1. tetragonal La2ScIr4Sb3 [P-4m2]: DFT (r2SCAN) electric field gradient V_zz at La 5.27 ×10²¹ V/m², η of the EFG at La 0.00, magnitude of C_Q(La) 26.2 MHz, highest nuclear quadrupole resonance frequency of lanthanum 5.62 MHz, electric field gradient V_zz at Sc 1.80 ×10²¹ V/m², η of the EFG at Sc 0.00